Within HSE06, an O vacancy with added H near the SiO2/Si(001) interface (distance from interface 1 into the amorphous SiO2: 1.1 Å) (remark: one site in one model; not checked against measurements) is found to have a passivation energy relative to H2 molecules (negative if exothermic) with the Fermi level at Si midgap of 0.58 eV.